Computed values

a-In–Ga–Zn–O with cation ratio In:Ga:Zn = 1:2:1, O atom (neighbours Ga at 1.85 Å (which has 5 O), Ga at 1.87 Å (5 O), In at 2.11 Å (6 O)), melt-quench model no. 7, without defects, 1 eV smearing, energy calibration from the experimental ZnO peak position by LAK with a full core hole on r2SCAN geometries (remark: such values missed their lab check; a learned potential made the glass) → leading-edge position of the O K-edge XAS at σ_abs = 0.25 Mb 532.69 eV, centre of gravity of the oxygen K-edge X-ray absorption spectrum over 528–548 eV 539.05 eV, photon energy of the 1st of 3 absorption maxima at the oxygen K edge 534.5 eV, O K-edge NEXAFS peak energy (2nd peak out of 3) 538.4 eV, O K-edge absorption peak energy (3rd of 3 peaks) 541.0 eV
monoclinic ZrO2 (P21/c), Pd on Zr's site, charge +1, spin 1/2, about C1 symmetry, nucleus: O with 3 Zr at 2.05 to 2.21 Å, 2.76 Å from the atom with the most spin by r2SCAN on HSE06 geometries (remark: a lower, rearranged state exists; in a test radical the isotropic part was over 25% off the all-electron value) → isotropic ¹⁷O HFCC -11.6 MHz, uniaxial hyperfine constant b of the oxygen-17 nucleus (A∥ = a + 2b) -10.6 MHz
substitutional As at a lattice site 1.7 Å below the ferromagnetic Ni(100) surface by RPBE on rescaled rev-vdW-DF2 geometries (remark: the same calculation in rev-vdW-DF2 missed its lab check on pure metals) → As-for-Ni substitutional energy with μ(As) = E(AsH3, gas) − (3/2)E(H2, gas) and μ(Ni) = E(FM bulk Ni) per atom -0.68 eV, E_segr from a like site at 5.2 Å depth to this site (negative if exothermic) 0.12 eV
GeS2 glass, one Xe atom, most stable site in a single supercell, center 3.81 Å from the nearest unperturbed host atom, shortest guest–host distance d(Xe–S) = 3.88 Å by r2SCAN on r2SCAN+rVV10 geometries (remark: not checked against measurements; a learned potential made the glass) → ΔE_sol (free gas → dissolved state, negative if exothermic) -0.07 eV
ferroelectric orthorhombic hafnium(IV) oxide, Y-for-Hf substitution adjacent to a H interstitial, charge +1, spin 1/2, about C1 symmetry, nucleus: O with 2 Hf at 2.10 to 2.15 Å, 1 O at 2.36 Å and 1 Y at 2.39 Å, with the most spin by DFT-HSE06 (remark: the electron may be partly the host's own) → integrated p spin density inside the atomic PAW sphere 0.532 electrons
amorphous In-Ga-Zn oxide (In:Ga:Zn = 2:3:1), In atom (bonded to 5 O and 2 H; to 6 O without the defect; 2.10 Å from the defect) at an O vacancy holding two H (charge 0; as two H on metals; the missing O was bonded to 1 In and 2 Ga; nearest metals Ga at 1.8 Å, In at 2.2 Å, Ga at 2.4 Å, Ga at 3.4 Å and Ga at 3.8 Å) by LAK on r2SCAN geometries (remark: such values missed their lab check, which had only other elements; a learned potential made the glass) → nuclear quadrupole interaction constant C_Q(¹¹⁵In) 176 MHz
w-aluminium nitride, Ge-for-Al substitution adjacent to a S-for-N substitution, lowest-energy structure taken separately for each charge by DFT-r2SCAN (remark: not checked against measurements) → defect relaxation volume for q = 0 17.9 Å³, formation energy sensitivity to equibiaxial tensile strain in the (001) plane for the defect with charge 0, ∂E_form/∂ε -279 meV/%, strain derivative of the defect formation energy for uniaxial stress along [100] (tensile strain positive), charge state 0, minimum over defect orientations -111 meV/%, rate of change of the formation energy with uniaxial-stress tensile strain along [100], q = 0, highest value over orientations -94 meV/%
wurtzite GaN (P63mc), As on N's site next to Sc on Ga's site, charge +2, spin 1, about Cs symmetry, nucleus: N with 4 Ga at 1.91 to 1.97 Å, 3.24 Å from the atom with the most spin, mean of 2 alike by PBEsol on HSE06 geometries → isotropic part of the nitrogen-14 hyperfine tensor 2.37 MHz, ¹⁴N anisotropic hyperfine constant b (A∥ = a + 2b) 2.13 MHz, e²Qq/h (¹⁴N) -0.38 MHz, ∫(ρ↑ − ρ↓) dV over the atom's Voronoi cell 0.088 electrons
cubic BAs (F-43m), C on As's site next to Si on B's site, charge 0, C3v symmetry, local vibrational mode: the 9th highest of 9, shared by the defect's C and Si, in a phonon gap by DFT-r2SCAN (remark: its lab check passed, but had no case like this) → harmonic isotope shift ν(¹³C) − ν(¹²C) for substitution of the defect C atom -2.2 cm⁻¹, ²⁸Si→³⁰Si isotope shift of the harmonic frequency for the defect's Si atom -6.3 cm⁻¹
TaCl5 adsorbed on Al-terminated Al3Ta(110) precovered with 4.3 I per nm², surface cell area 1.4 nm² by RPBE//rev-vdW-DF2 (remark: the same calculation in rev-vdW-DF2 missed its lab check on clean surfaces; it binds differently on the clean surface) → adsorption energy penalty vs. the clean surface (positive = weaker binding) 1.71 eV
bare W(110), surface W atom (bonded to 10 W, and to 2 C of the adsorbate; 0.1 Å above the adsorbate-free surface's top heavy atom) beside intact adsorbed ZrCp(NMe2)3, coverage 0.88 per nm² by PBEsol ΔSCF on r2SCAN+rVV10 geometries (remark: its lab check passed, but had no case like this; partly dissociated, with a bond stretched by over 18%) → W 4f7/2 BE (vs. E_F, one-point calibration to experiment) 31.33 eV, W 4f7/2 binding energy shift relative to the substrate peak -0.06 eV
amorphous In-Ga-O with In:Ga = 1:5, Ga atom (bonded to 4 O at 1.81 to 1.84 Å), quenched structure 3, no defects by LAK on r2SCAN geometries (remark: such values missed their lab check; a learned potential made the glass) → ⁷¹Ga NMR quadrupolar coupling parameter C_Q 15.4 MHz
amorphous Al2O3 (bare surface), etch step (*Cl)(*O)(*OH)2AlCl2 → the surface without it + AlCl3(g) (AlCl3 leaving; once the site has reacted with 3 HCl), at the Al that starts bonded to O at 1.87, O at 1.94, O at 1.99, Cl at 2.25, Cl at 2.35 and Cl at 2.43 Å, whose 1.94 Å bond breaks, whose 1.87 Å bond breaks, whose 1.99 Å bond breaks, 1.11 nm² cell by HSE06-D3(BJ)//r2SCAN+rVV10 (remark: not checked against measurements; a higher saddle may lie on the way; it's only for a move to another site; one patch of a glass that a learned potential made; the saddle covers only part of the step; the saddle may be that of another motion) → reaction barrier with an intermediate as the reference 0.93 eV, back-reaction barrier from an intermediate 0.53 eV, overall activation barrier including desorption (largest uphill energy difference from any state to a later one) 3.15 eV
wurtzite ZnO (P63mc), Ag on Zn's site next to N on O's site, charge -1, spin 1/2, about C3v symmetry, nucleus: Zn with 4 O at 1.97 to 2.01 Å, 2.96 Å from the atom with the most spin by DFT-HSE06 → C_Q(⁶⁷Zn) 6.97 MHz, asymmetry parameter η 0.00, ∫(ρ↑ − ρ↓) dV over the atom's Voronoi cell 0.004 electrons, net s-electron spin within the atom's projector augmented-wave sphere -0.001 electrons, integrated p spin density inside the atomic PAW sphere -0.001 electrons, d-projected spin magnetization within the atom's PAW sphere 0.002 electrons
a Si dangling bond (backed by three N) with added O near the interface of Si3N4 on the polar faces of GaN, 1.0 Å into the amorphous Si3N4 from interface 2, the N face, (000-1), of GaN against Si3N4 by DFT-HSE06 (remark: one site in one model; a lower structure may be missing; the passivant also bonds to other atoms; its rebonding leaves an atom further out short of a bond; this method missed its lab check) → trap energy E_T − E_V for the +1/-1 transition, with respect to the GaN valence band 1.82 eV
gaseous Lu(C10H10F7O2)3(phen) (C10H10F7O2 has SMILES CC(C)(C)C(=O)C=C([O-])C(F)(F)C(F)(F)C(F)(F)F), from the crystal with space group P21/c, 4 formula units per primitive cell, hypothetical packing copied from the Dy analogue by rev-vdW-DF2 → electric dipole moment 9.50 D, average lutetium–oxygen bond length 2.257 Å, average lutetium–nitrogen bond length 2.499 Å
AlH(CH3) on Al/Ni-terminated NiAl(110) in the presence of preadsorbed CH3 (7.5 × 10¹⁴ cm⁻²), surface cell area 0.94 nm² by RPBE//rev-vdW-DF2 (remark: the same calculation in rev-vdW-DF2 missed its lab check on clean surfaces; the layer rearranges into a lower form than its reference) → E_form (ref. Al(s), CH4(g)) 0.48 eV, adsorption energy penalty vs. the clean surface (positive = weaker binding) 0.59 eV
reaction Ir(MeCp)(cod)* → Ir(cyclo[CCH2CH2CHCHCH2CH2CH])(MeCp)* + H* on Ir(111) precovered with 5.6 CO per nm², 1.61 nm² cell, cod: 1,5-cyclooctadiene by r2SCAN+rVV10//rev-vdW-DF2 (remark: the same calculation in rev-vdW-DF2 missed its lab check on clean surfaces' barriers) → intrinsic activation energy of the surface step, from the adsorbed reactant 0.52 eV
amorphous Ga-Zn-O with Ga:Zn = 1:2, 11 O atoms (those within 4 Å of the defect) at an O vacancy (charge 0; the missing O was bonded to 3 Ga and 1 Zn; nearest metals Ga at 1.6 Å, Ga at 1.7 Å, Ga at 2.1 Å, Zn at 2.4 Å and Ga at 3.1 Å) by DFT-r2SCAN (remark: not checked against measurements; a learned potential made the glass) → mean O 1s binding energy shift in the initial-state approximation, relative to the same atoms without the defect 0.04 eV
reaction Ti(CH3)Cp2* → Ti(CH3)(Cp)* + (Cp)* on Si/Ti-terminated Ti5Si3(0001) by r2SCAN+rVV10//rev-vdW-DF2 (remark: the same calculation in rev-vdW-DF2 missed its lab check; run without spin, with rev-vdW-DF2's change with spin added; the program warned about an electronic state; an adsorbate's ring lies on the surface, and has nearly left its metal; an earlier saddle may be higher) → intrinsic activation energy of the surface step, from the adsorbed reactant 0.71 eV
clean (100) facet of MgO, ordered monolayer of the alcohol C18H38O (R-OH → RO* + H*, R = octadecyl, H* on a surface anion) by BEEF-vdW on rev-vdW-DF2 geometries (remark: not checked against measurements; a small difference, which magnifies errors; at one density or more, protons moved, so the layer isn't quite the equation's product) → differential reaction energy per molecule from 3.25 to 3.79 molecules/nm² (negative = favorable) -1.7 eV, differential reaction energy per molecule from 3.79 to 4.55 molecules/nm² (negative = favorable) -1.9 eV
a-In–Ga–Zn–O with cation ratio In:Ga:Zn = 1:4:1, O atom (bonded to 2 Ga and 1 Zn; 3.00 Å from the defect) (the higher in coupling of 2 such) at an O vacancy holding one H (charge +1; as H on metal; the missing O was bonded to 1 In, 2 Ga and 1 Zn; nearest metals Ga at 1.8 Å, In at 2.3 Å, Ga at 2.8 Å, Zn at 2.9 Å and Zn at 3.2 Å) by LAK on r2SCAN geometries (remark: such values missed their lab check; a learned potential made the glass) → C_Q(¹⁷O) 5.51 MHz
NH2O⁻ attack on cluster-modeled low-k organosilicate (Si(OH)F2-CH3) in water with Si-C bond rupture, with 3 extra explicit water molecules and 1 M etchant, via an associative route by ωB97M-V/C-PCM//B3LYP-D4 (remark: this method missed its lab check) → overall free-energy barrier ΔG‡ (25 °C, largest climb from the reactants or any earlier minimum, even an off-pathway one) 129.8 kJ/mol, decadic logarithm of the Eyring–Polanyi rate per bond in s⁻¹ at 25 °C with etchant at 1 mol dm⁻³ -10.0
Cl_1 on Re(0001) by DFT-PBEsol (remark: not checked against measurements) → E_ad, free-atom reference (negative for exothermic adsorption) -4.240 eV